DFT results

Crystal; Symmetry; Case; Method; Remark; Result
K2CrOF5; C2/c, No. 15; neutral K vacancy defect, supercell of 36 atoms; PBEsol; doubtful; computed largest energy gap near the Fermi level 1.560 eV
MgAl2Se4; I-4, No. 82; neutral Al on the Mg site, supercell size: 56 atoms, reference: pure elements; HSE06; doubtful: it includes the strain energy of another functional's geometry; defect formation enthalpy ΔHf 2.7 eV
Na3AlAs2; Ibam, No. 72; -; LDA; -; "computed largest energy gap near the Fermi level 0.830 eV; computed energy separation between the highest filled and lowest empty states 0.830 eV"
SrCaAuZn; Amm2, No. 38; (010) face, film thickness 8.6 Å; MVS; -; computed band gap 0.0 eV
MgCd5Se2Te4; P3m1, No. 156; Br-on-Te substitution (site 3 of 4), site fraction 1/12; r²SCAN+rVV10; doubtful: it includes the strain energy of another functional's geometry; ΔE_sub 0.5 eV
SnGeSSe; P21/m, No. 11; -; rev-vdW-DF2; -; volume 24 Å^3/atom
C40 niobium disilicide; P6222, No. 180; (0001) face, film thickness 13.1 Å; LDA; doubtful: it includes the strain energy of another functional's geometry; specific surface energy 2.6 J/m2
CaSnN2; R-3m, No. 166; (11-20) face, film thickness 13.2 Å; HSE06; -; CBM depth below vacuum 2.9 eV
ZrNi4Cu; F-43m, No. 216; -; r²SCAN+SOC; -; N(E) within ~0.4 eV of EF 0.660 states/eV per atom
K2TlAgH4; Imm2, No. 44; -; r2SCAN; -; volume 18 Å^3/atom
Pd8Al2Sb; C2/m; (100) surface, 6.6 Å film; HSE06; doubtful: it includes the strain energy of another functional's geometry; specific surface energy 1.6 J/m2
Pt2SSe3; -; neutral Pt vacancy (next to 2 S and 4 Se) in a sheet, 24-atom cell; TM; -; CBM depth below vacuum 4.9 eV
Ga4AlN3P2; C2; (100) surface, 15.4 Å film; vdW-DF3-opt2; doubtful: it includes the strain energy of another functional's geometry; specific surface energy 2.0 J/m2
Mg5Zn4Al4; I4/m, No. 87; (101) face, film thickness 7.6 Å; PBEsol; -; specific surface energy 0.9 J/m2
Zn2GeO4; R-3; -; PBEsol; doubtful; directional harmonic mean hole mass ⟨1/mh*⟩⁻¹ 3.502 mₑ
diantimony trisulfide; P-1, No. 2; nanosheet, 2-layer slab; HSE06+D3; -; CBM depth below vacuum 3.1 eV